formula  system  method  remark  initial-state In 1s binding-energy shift (relative to its element's mean in the defect-free film) [eV]  initial-state In 1s binding-energy shift (relative to the same atom without the defect) [eV]
non-crystalline In–Ga–Zn oxide with [In]:[Ga]:[Zn] = 2:1:1  In atom (bonded to 5 O; 3.38 Å from the defect) at interstitial H (charge -1; as a hydroxyl; nearest metals In at 2.4 Å, In at 2.6 Å, Zn at 2.6 Å, In at 2.6 Å and In at 3.3 Å)  r²SCAN  not checked against measurements; a learned potential made the glass; it may ionize in a larger cell; metals trap two of the electrons, and in HSE06 such forms are almost never as stable as charge +1; without the cell's charged background, about 0.2 eV higher per unit of positive charge; with the core hole its sign may differ  -0.24  -0.13